Calculated properties

Task: estimate the r2SCAN ΔSCF on r2SCAN+rVV10 geometries result for a Cl atom (in Cl3Ti; bonded to Ti) of the adsorbed product of the step TiCl4 → TiCl3* + Cl* on W(110) with one threefold-site O atom per two top-layer W atoms (2×1 periodicity) (adsorbate coverage of 0.88 per nm²) (remark: its lab check passed, but had no case like this; the product may have lower forms).
Answer: E<sub>B</sub>(Cl 2p3/2) (E<sub>F</sub> = 0, calibrated to one experimental line) 198.25 eV

Task: estimate the LDA on r2SCAN+rVV10 geometries result for (111)-oriented polar orthorhombic HfO<sub>2</sub> (space group Pca2_1) between short-circuited (0001)-oriented ruthenium electrodes (6 cation planes thick, hcp Ru strained to fit the film, abrupt single-domain model, polarization counted from cubic fluorite, with 1/2 O removed and 1/2 N added for each outermost cation at its top interface, polarized toward the top interface) (remark: not checked against measurements).
Answer: normal component of the electric field within the film (negative if directed against the polarisation) -0.7 MV/cm

Q: What does PBEsol give for the band of the Si-N stretch of NH2 bonded to Hf and Si (mixed with the wag of NH2 bonded to Si; 2 modes per cell) at the reacting site after the step N-H* + Hf(NMe2)4 → N-Hf(NMe2)3* + HNMe2 on β-Si3N4(10-10) with 4.5 NH2 and 4.5 NH per nm² (1.3 nm² cell) (remark: not checked against measurements; the product may have lower forms)?
A: The infrared band strength per cell for out-of-plane polarisation is 42 km/mol.

Q: What does BEEF-vdW on rescaled rev-vdW-DF2 geometries give for O in-diffusion at the Si-terminated (021) surface of C49-TiSi<sub>2</sub> (axes a < c < b, 1.2 O atoms/nm², from its most stable site up to 2.37 Å deep to that 2.37 to 4.73 Å deep) (remark: not checked against measurements; the real surface would probably be partly covered by its own adatoms; metastable, as a structure with a displaced host atom lies lower)?
A: The overall energy barrier without zero-point correction is 1.07 eV.